r²SCAN gives the Ti-P complex formed by replacing two Cu atoms with one Ti and one P in copper (Cu) (#225) (separated by 2.52 Å, their lattice sites by 2.53 Å, 4 host atoms adjacent to both, 108-site supercell) a shortest P-Cu distance of 2.44 Å and a displacement of P off the lattice site of 0.07 Å.